Calculated properties

When a (100) slab of CrCu8 (space group I4/mmm) (7.6 Å film) is calculated with DFT (r2SCAN), the surface energy is 1.83 J/m2.
When a (110) slab of MgNiN (space group P4/mmm) (8.8 Å film) is calculated with DFT (PBEsol), the surface energy is 0.86 J/m2.
When a (100) slab of LaRhGa3 (space group I4mm) (4.3 Å film) is calculated with DFT (r2SCAN), the surface energy is 1.23 J/m2.
We ran TPSS on the (110) surface of MgSnN2 (space group I-42d) (5.1 Å film) (remark: doubtful: it includes the strain energy of another functional's geometry) and found that its surface energy is 1.70 J/m2.
We ran PET-OMat-S (machine-learned potential) on the (001) surface of MnIr4 (space group I4/m) (5.7 Å film) (remark: not the ground state) and found that its surface energy is 2.88 J/m2.
When the (110) surface of Nb2IrPd (space group P4/mmm) (7.9 Å film) is calculated with DFT (LDA) (remark: doubtful: it includes the strain energy of another functional's geometry), the surface energy is 2.90 J/m2.
When a (001) slab of La2GaN3 (space group C2/c) (5.9 Å film) is calculated with hybrid DFT (HSE06), the surface energy is 1.34 J/m2.
When a (100) slab of Y2RhAl4Ge2 (space group I4/mmm) (8.3 Å film) is calculated with hybrid DFT (HSE06) (remark: doubtful: it includes the strain energy of another functional's geometry), the surface energy is 1.41 J/m2.
When the (001) surface of V4AlSe8 (space group F-43m) (15.1 Å film) is calculated with PET-OMat-S (machine-learned potential), the surface energy is 0.24 J/m2.
When the (11-20) surface of delafossite ScCuO2 (space group R-3m) (4.8 Å film) is calculated with vdW-DF3-opt2 (remark: doubtful: it includes the strain energy of another functional's geometry), the surface energy is 1.34 J/m2.
We ran PET-OMAD-S (machine-learned potential) on a (010) slab of MgZnTe2 (space group Pna21) (8.9 Å film) and found that its surface energy is 0.28 J/m2.
We ran DFT (LDA) on a (110) slab of Tl4ZrTe4 (space group C2/m) (8.1 Å film) (remark: doubtful: it includes the strain energy of another functional's geometry) and found that its surface energy is 0.40 J/m2.